formula, symmetry, case, theory, result
bixbyite-type iron sesquioxide, -, -, PBEsol+DMFT, largest lasting moment of a d shell in the paramagnet 4.726 μB; largest instantaneous moment of a d shell 4.751 μB
tetragonal MgPt₂Al, P4/mmm, "[001] axis strained by +1%, remaining dimensions unchanged", PBEsol, "density of states within about 0.2 eV of the Fermi level 0.272 states/eV per atom; mean Fermi velocity 7.748 10⁵ m/s; energy relative to the unstrained cell 0.951 meV/atom; uniaxial stress, positive in tension 2.162 GPa"